Within DFT (r2SCAN), rhombohedral Ti4ZrSr5O15 (R-3m) is found to have a heat of formation of -3.5 eV/atom.
Within r2SCAN+rVV10, orthorhombic In2SrTe2Se2 (F222) is found to have a heat of formation of -1.0 eV/atom.
triclinic Ag16Cu8NiO32P7 (P1) was studied in DFT (r2SCAN), where its heat of formation equals -1.2 eV/atom.
Within r2SCAN+rVV10, hexagonal Zr5SiSb3 (P63/mcm) is found to have a heat of formation of -0.9 eV/atom.
Hf2Ta3Si4 (P21/c) was studied in DFT (r2SCAN), where its heat of formation equals -0.8 eV/atom.
monoclinic Sn16Cu47Fe (Cm) was studied in DFT (r2SCAN), where its heat of formation equals 0.0 eV/atom.
W3Al4Ge2 (C2) was studied in DFT (r2SCAN), where its heat of formation equals -0.1 eV/atom.
moganite (silica) (C2/c) was studied in r2SCAN+rVV10, where its heat of formation equals -3.0 eV/atom. As measured, SiO2 (alpha, P3121) has a formation enthalpy of -910.94 kJ/mol (298 K).
Within DFT (r2SCAN), KLiSe (P4/nmm) is found to have a heat of formation of -1.4 eV/atom.
Within r2SCAN+U, triclinic V3MgO6 (P1) is found to have a heat of formation of -2.5 eV/atom.
Within DFT (r2SCAN), orthorhombic Ga4Y3 (Immm) is found to have a heat of formation of -0.8 eV/atom.
MgGa2SiN4 (I-42m) was studied in DFT (r2SCAN), where its heat of formation equals -1.0 eV/atom.
Within DFT (r2SCAN), triclinic Ti2Ga2La8O19 (P-1) is found to have a heat of formation of -3.5 eV/atom.
Within r2SCAN+rVV10, BaSiP2 (C2/c) is found to have a heat of formation of -0.9 eV/atom.
Within B3LYP, triclinic Bi16La16O47Se (P1) is found to have a heat of formation of -2.4 eV/atom.
Within r2SCAN+rVV10, tetragonal AlGaBaTe4 (P4/nbm) is found to have a heat of formation of -1.0 eV/atom.
orthorhombic Zr4BN3 (Cmcm) was studied in DFT (r2SCAN), where its heat of formation equals -1.6 eV/atom.
tetragonal BeCu2SiTe4 (I-4) was studied in DFT (r2SCAN), where its heat of formation equals -0.2 eV/atom.
Zr10Ga3Sb3 (P-62m) was studied in r2SCAN+rVV10, where its heat of formation equals -0.7 eV/atom.
MnI2 (P-3m1) was studied in optB86b-vdW, where its heat of formation equals -0.4 eV/atom. When it is measured, the formation enthalpy is -59.3 kcal/mol (298 K).
Within DFT (r2SCAN), tetragonal Cu3Ta (P4/mmm) is found to have a heat of formation of 0.1 eV/atom.
orthorhombic SnHgS3 (C2221) was studied in DFT (r2SCAN), where its heat of formation equals -0.3 eV/atom.
Within DFT (r2SCAN), orthorhombic ZrHfAs (Pnnm) is found to have a heat of formation of -1.0 eV/atom.
orthorhombic ReHf3 (Immm) was studied in DFT (PBEsol), where its heat of formation equals -0.2 eV/atom.